* monoclinic zirconia, point defect Ni$_{\mathrm{Zr}}$, net spin 2 μB at charge -2 and 1 μB at charge -3: HSE06 generalized coordinate change ΔQ, charge states -2/-3 7.79 amu^½ Å, largest atomic displacement between the -2 and -3 charge states 0.94 Å
* 4H-SiC (P63mc), Si on C's site next to interstitial F, on the quasi-cubic site of C, net spin 1 μB at charge +2 and 0 μB at charge +1, in a metastable form at charge +2: HISS (remark: one charge is never the lowest (negative U)) generalized coordinate change ΔQ, charge states +2/+1 4.66 amu^½ Å, largest atomic displacement between the +2 and +1 charge states 0.99 Å
* N vacancy near the interface of Si$_3$N$_4$ on the polar faces of Al$_{0.25}$Ga$_{0.75}$N, 5.5 Å into the amorphous Si3N4 from interface 1, the metal face, (0001), of Al0.25Ga0.75N against Si3N4, at a site bonded to 3 Si: HSE06 (remark: one site in one model; the defect moves or rebonds away from this site; this method missed its lab check; includes rebonding) offset ΔQ of the potential energy minima in the configuration coordinate diagram, +1/-1 9.1 amu^½ Å
* wurtzite zinc oxide, In$_{\mathrm{Zn}}$-Vac$_{\mathrm{Zn}}$ associate, net spin 1 μB at charge 0 and 0 μB at charge -1: HISS generalized coordinate change ΔQ, charge states 0/-1 2.63 amu^½ Å, largest atomic displacement between the 0 and -1 charge states 0.18 Å